DFT-r2SCAN predicts that B2 ScRu (Pm3̄m, No. 221) (+1% biaxial strain parallel to (001), zero out-of-plane strain) has a ρλ perpendicular to the c-axis of 6.636 10⁻¹⁶ Ω m², a ρ × λ parallel to the c axis of 6.469 10⁻¹⁶ Ω m², an E(ε) − E(0) of 3.439 meV/atom and a mean in-plane normal stress in the tension-positive convention of 3.366 GPa.
DFT-PBEsol predicts that anti-NiAs-type niobium nitride (+2.4% (0001) biaxial strain) has a ρλ perpendicular to the c-axis of 20.52 10⁻¹⁶ Ω m², a ρ × λ parallel to the c axis of 13.86 10⁻¹⁶ Ω m², an E(ε) − E(0) of 26.55 meV/atom and a mean in-plane normal stress in the tension-positive convention of 16.14 GPa.
DFT (LDA) gives osmium (P6₃/mmc, No. 194) a ρλ perpendicular to the c-axis of 6.311 10⁻¹⁶ Ω m² and a ρ × λ parallel to the c axis of 4.313 10⁻¹⁶ Ω m².
DFT (LDA) predicts that B2 RhAl (Pm-3m) (-1.5% uniaxial strain along [111]) has a ρλ perpendicular to the c-axis of 16.68 10⁻¹⁶ Ω m², a ρ × λ parallel to the c axis of 17.02 10⁻¹⁶ Ω m², an E(ε) − E(0) of 3.131 meV/atom and an axial stress under uniaxial loading (tensile positive) of -5.079 GPa.
DFT-r2SCAN predicts that AlB2-type yttrium diboride has a ρλ perpendicular to the c-axis of 11.11 10⁻¹⁶ Ω m² and a ρ × λ parallel to the c axis of 14.93 10⁻¹⁶ Ω m².
DFT-r2SCAN predicts that MoTiN₂ (P6̄m2, No. 187) has a ρλ perpendicular to the c-axis of 10.43 10⁻¹⁶ Ω m² and a ρ × λ parallel to the c axis of 14.93 10⁻¹⁶ Ω m².
DFT-PBEsol predicts that VNbN₂ (P6̄m2, No. 187) has a ρλ perpendicular to the c-axis of 20.02 10⁻¹⁶ Ω m² and a ρ × λ parallel to the c axis of 15.47 10⁻¹⁶ Ω m².
DFT-r2SCAN predicts that hcp lutetium has a ρλ perpendicular to the c-axis of 15.36 10⁻¹⁶ Ω m² and a ρ × λ parallel to the c axis of 6.015 10⁻¹⁶ Ω m².
DFT-PBEsol gives ordered AgIn₀.₅Ga₀.₅ (P4/mmm, No. 123) (using the Ag₂InSn cell parameters) a ρλ perpendicular to the c-axis of 8.267 10⁻¹⁶ Ω m² and a ρ × λ parallel to the c axis of 9.558 10⁻¹⁶ Ω m².
DFT-PBEsol predicts that IrAg (P6̄m2, No. 187) has a ρλ perpendicular to the c-axis of 6.147 10⁻¹⁶ Ω m² and a ρ × λ parallel to the c axis of 13.31 10⁻¹⁶ Ω m².
DFT-PBEsol gives NbTaMo (I4mm, No. 107) a ρλ perpendicular to the c-axis of 5.626 10⁻¹⁶ Ω m² and a ρ × λ parallel to the c axis of 9.151 10⁻¹⁶ Ω m².
DFT-PBEsol gives dibarium nitride (R3̄m, No. 166) (0.5 GPa) a ρλ perpendicular to the c-axis of 21.17 10⁻¹⁶ Ω m² and a ρ × λ parallel to the c axis of 72.17 10⁻¹⁶ Ω m².
DFT-r2SCAN predicts that tetragonal diplatinum silicide has a ρλ perpendicular to the c-axis of 17.14 10⁻¹⁶ Ω m² and a ρ × λ parallel to the c axis of 6.291 10⁻¹⁶ Ω m².
DFT-PBE gives Cu (Fm-3m) (+3% uniaxial strain along [111], other dimensions held) a ρλ perpendicular to the c-axis of 6.860 10⁻¹⁶ Ω m², a ρ × λ parallel to the c axis of 6.940 10⁻¹⁶ Ω m², an E(ε) − E(0) of 7.560 meV/atom and an axial stress under uniaxial loading (tensile positive) of 6.524 GPa.
DFT-PBEsol predicts that β-tin (+2.4% biaxial strain parallel to (001), zero out-of-plane strain) has a ρλ perpendicular to the c-axis of 7.981 10⁻¹⁶ Ω m², a ρ × λ parallel to the c axis of 9.351 10⁻¹⁶ Ω m² and a mean in-plane normal stress in the tension-positive convention of 2.559 GPa.
DFT-r2SCAN predicts that MoSiC₂ (P4̄m2, No. 115) has a ρλ perpendicular to the c-axis of 7.482 10⁻¹⁶ Ω m² and a ρ × λ parallel to the c axis of 9.124 10⁻¹⁶ Ω m².
DFT-PBEsol gives hexagonal close-packed zinc (20 GPa) a ρλ perpendicular to the c-axis of 13.19 10⁻¹⁶ Ω m² and a ρ × λ parallel to the c axis of 7.765 10⁻¹⁶ Ω m².
DFT-PBE predicts that fcc lanthanum (-1% (001) biaxial strain) has a ρλ perpendicular to the c-axis of 7.818 10⁻¹⁶ Ω m², a ρ × λ parallel to the c axis of 7.539 10⁻¹⁶ Ω m², an E(ε) − E(0) of 0.884 meV/atom and a mean in-plane normal stress in the tension-positive convention of -0.391 GPa.
DFT-r2SCAN predicts that Ta₂Mo₂CN (I4̄m2, No. 119) has a ρλ perpendicular to the c-axis of 12.54 10⁻¹⁶ Ω m², a ρ × λ parallel to the c axis of 11.06 10⁻¹⁶ Ω m², a νH of 0.269, a vL (polycrystal) of 6.245 km s⁻¹, a transverse elastic wave velocity in the polycrystal of 3.513 km s⁻¹ and a Debye temperature (elastic) of 497.9 K.
DFT-PBEsol predicts that Hf₂Au (I4/mmm, No. 139) (+1.6% (001) biaxial strain) has a ρλ perpendicular to the c-axis of 19.52 10⁻¹⁶ Ω m², a ρ × λ parallel to the c axis of 23.72 10⁻¹⁶ Ω m², an E(ε) − E(0) of 4.534 meV/atom and a mean in-plane normal stress in the tension-positive convention of 2.176 GPa.
DFT-r2SCAN gives kotulskite (palladium monotelluride) (P6₃/mmc, No. 194) (uniaxial [0001] strain of -2.4%) a ρλ perpendicular to the c-axis of 11.67 10⁻¹⁶ Ω m², a ρ × λ parallel to the c axis of 6.729 10⁻¹⁶ Ω m², an E(ε) − E(0) of 4.194 meV/atom and an axial stress under uniaxial loading (tensile positive) of -2.624 GPa.
DFT-PBEsol gives NbRuPtTi (P4mm) a ρλ perpendicular to the c-axis of 13.98 10⁻¹⁶ Ω m², a ρ × λ parallel to the c axis of 48.90 10⁻¹⁶ Ω m², a νH of 0.346, a vL (polycrystal) of 5.349 km s⁻¹, a transverse elastic wave velocity in the polycrystal of 2.595 km s⁻¹ and a Debye temperature (elastic) of 350.2 K.
DFT-PBEsol predicts that CsCl-type ruthenium aluminide (+0.8% (001) biaxial strain) has a ρλ perpendicular to the c-axis of 5.600 10⁻¹⁶ Ω m², a ρ × λ parallel to the c axis of 5.364 10⁻¹⁶ Ω m² and a mean in-plane normal stress in the tension-positive convention of 2.592 GPa.
vdW-DF-cx predicts that gamma-TiAl (P4/mmm) (at 15 GPa) has a ρλ perpendicular to the c-axis of 7.293 10⁻¹⁶ Ω m² and a ρ × λ parallel to the c axis of 9.574 10⁻¹⁶ Ω m².